Calculated properties

1. bcc W symmetric tilt Σ9 (114)/[1-10] GB with Mo solute, 0.85 nm² per solute atom: DFT-PBEsol (remark: the same calculation in r2SCAN missed its lab check) energy change on moving the solute from a substitutional site in bulk W to the most stable segregation site -0.16 eV